According to rev-vdW-DF2, the CH3NH2/Cu(111) adsorption system has a shortest bond from adsorbate N to surface Cu of 2.11 Å, a C-H bond length within the adsorbate of 1.10 Å, a C-N bond length within the adsorbate of 1.48 Å and a N-H bond length within the adsorbate of 1.03 Å.